Simulation summary

We ran DFT-LDA on monolayer SnSe in the SnS structure (ε_biaxial = -4%, nonpolar geometry using the polar state's lattice vectors) (remark: not checked against measurements; it has no polar well) and found that its ΔE vs. the polar structure is 0.00 meV per 4-atom cell.
We ran DFT (PBEsol) on an SnS-type monolayer of GeS (in a form with the polar displacement turned along the zigzag axis, on the polar form's lattice) (remark: not checked against measurements) and found that its ΔE vs. the polar structure is 92.48 meV per 4-atom cell.
When single-layer SnS with the SnS structure (ε_biaxial = +1%, nonpolar geometry using the polar state's lattice vectors) is calculated with DFT (PBEsol) (remark: not checked against measurements), the ΔE vs. the polar structure is 7.25 meV per 4-atom cell.
When monolayer GeSe in the SnS structure (in a form with the polar displacement turned along the zigzag axis, on the polar form's lattice) is calculated with r²SCAN+rVV10 (remark: not checked against measurements; the gap closes away from the polar form, so it's sensitive to the k-mesh), the ΔE vs. the polar structure is 537.93 meV per 4-atom cell.
When monolayer SnTe in the SnS structure (at +4% strain along the armchair axis with the other axis held, in a form with the polar displacement turned along the zigzag axis, on the polar form's lattice) is calculated with DFT (PBEsol) (remark: not checked against measurements), the ΔE vs. the polar structure is 9.18 meV per 4-atom cell.